Calculated properties

At the rev-vdW-DF2//r2SCAN+rVV10 level, the reaction GeCl4 → GeCl3* + Cl* (opening one of the surface's Si-Ge bonds) on H-covered Si₀.₅Ge₀.₅(100)-(2×1) in which both atoms of every dimer carry one H each (1.22 nm² supercell) (remark: r2SCAN+rVV10 missed its lab check on barriers; a lower path may exist; one random arrangement of the alloy; other bonds change too) shows a barrier height measured from the adsorbed state of 1.24 eV and a transition-state level, with the zero of energy at the separated reactants of 0.92 eV.
At the HSE06-D3(BJ)//r2SCAN+rVV10 level, the reaction MoCl5 → MoCl4* + Cl* at a full inhibitor layer of aniline (bound by aniline + OH* → C6H6N* + H2O; 4.9 per nm²) on hydroxylated (0001) surface of wurtzite ZnO with 5.6 bridging OH groups per nm² (1.44 nm² supercell) (remark: not checked against measurements; a structure isn't fully relaxed; from a constrained structure, not a true saddle; the adsorbed precursor is ionized, so this holds only at about one per cell; the polar slab has an unscreened field) shows a barrier height measured from the adsorbed state of 7.35 eV.
At the rev-vdW-DF2//r2SCAN+rVV10 level, the reaction C6H5* + H2 → C6H6 + H* at a full inhibitor layer of C6H6 (bound by C6H6 → C6H5* + ½ H2; 2.7 per nm²) on clean W(110) (1.48 nm² supercell) (remark: r2SCAN+rVV10 missed its lab check on layers' densities and losses; a lower path may exist; the saddle may be that of another motion) shows a barrier height measured from the adsorbed state of 0.55 eV, a transition-state level, with the zero of energy at the separated reactants of 0.47 eV and a highest barrier measured from an on-path minimum of 1.02 eV.
According to rev-vdW-DF2//r2SCAN+rVV10, the reaction Ge-H* + MoOCl4 → Ge-Cl* + MoHOCl3 on Ge(100)-(2×1), with one H on each dimer atom (1.28 nm² cell) (remark: r2SCAN+rVV10 missed its lab check on barriers; an electron probably moves on adsorption) has a barrier height measured from the adsorbed state of 0.78 eV.